Calculated properties

GaMe3 adsorbed on bare β-Si3N4(10-10), coverage 0.76 per nm², intact by r2SCAN+rVV10 (remark: partly dissociated, with a bond stretched by over 18%; at best metastable, as a reacted form is lower in r2SCAN+rVV10) => minimum C-Si distance between adsorbate C and surface Si 1.91 angstrom, largest adsorption-induced change in Ga-C bond length 0.512 angstrom, largest adsorption-induced change in C-H bond length 0.017 angstrom
C2H2 adsorbed on Ni-terminated δ-Ni2Si(100) (axes b < a < c) precovered with 19.1 Si per nm², slab cell with a surface area of 1.05 nm² by rev-vdW-DF2 (remark: the surface itself rearranges; the layer rearranges into a lower form than its reference; an adsorbed state may be short-lived) => nearest surface Si distance from adsorbate C 1.86 angstrom, d_C–H of the adsorbed species 1.10 angstrom, r(C–C) within the adsorbate 1.35 angstrom
CH3C(CH)CH3 on a tetragonal MoSi2(110) surface terminated by both Mo and Si atoms by rev-vdW-DF2 => nearest surface Si distance from adsorbate C 1.88 angstrom, nearest surface Mo distance from adsorbate C 2.27 angstrom, nearest surface Mo distance from adsorbate H 2.08 angstrom, largest C-C bond length inside the adsorbate 1.53 angstrom